First-principles data

1. monoclinic Al5AuNi2 in P2, #3: EAM (force field) bulk modulus B 101 GPa
2. triclinic C16H11BrO in P1, #1: r2SCAN+D3(BJ) calculated smallest valence-to-conduction band gap at the same k-point 2.366 eV
3. Mo3W3Si2 in R32, -1% biaxial strain in the (0001) plane: SevenNet-l3i5 (machine-learned potential) cell volume per atom 15 Å³ per atom
4. monoclinic MnTi2Se3S3 in Cm, #8: HSE06 hybrid DFT calculated electronic band gap 0.0 eV
5. trigonal CeLi3Sb2 in P-3m1, #164, [11-20], [1-100] shear strain component = +3.6%: r2SCAN+SOC (remark: doubtful: the gap is so narrow that the bands may be crossed or inverted) calculated electronic band gap 0.1 eV
6. Pb2Ca2Sb2Se in I4/mmm: HSE06 hybrid DFT calculated smallest valence-to-conduction band gap at the same k-point 1.061 eV, hole eff. mass (directional harmonic avg.) 0.162 m₀
7. SnGeSe4 in P-42c: DFT (PBEsol) cell volume per atom 28 Å³ per atom
8. monoclinic KBrI6 in C2/m, #12: SevenNet-l3i5+D3(BJ) (machine-learned potential) heat of formation -0.8 eV per atom
9. Bi2RuNiO6 in P4/mmm: MACE-MPA-0 (machine-learned potential) cell volume per atom 12 Å³ per atom
10. cubic IrHf3 in Pm-3n, #223: SOGGA lowest zone-center optical phonon frequency (negative if imaginary) 58.20 cm⁻¹
11. CaIn2SiO6 in Cc, -3.6% biaxial strain in the (001) plane, other dimensions held: EV93 calculated electronic band gap 2.9 eV
12. rhombohedral Sn6AgNi in R-3, #148: r2SCAN meta-GGA cell volume per atom 24 Å³ per atom
13. tetragonal Ir2YGe2 in P4/nmm, #129: r2SCAN meta-GGA crystal density 11.59 g/cm³, average nearest-neighbor distance 2.589 Å, lattice parameter a 4.203 Å, length of lattice vector c 10.04 Å, mean distance between the Ir site and its first-shell neighbors 2.468 Å
14. orthorhombic Hg3PbS2Se2 in Pmm2, #25, Amm2 configuration: DFT-LDA hole eff. mass (directional harmonic avg.) 1.625 m₀
15. tetragonal Mg4KAs3 in P4/mmm, #123: optPBE-vdW calculated electronic band gap 1.1 eV
16. monoclinic Pt5Ni3Si4 in C2, #5: HSE06 hybrid DFT (remark: doubtful: it includes the strain energy of another functional's geometry) energy relative to the I-42m ordering with 75% unlike pairs 20.39 meV/atom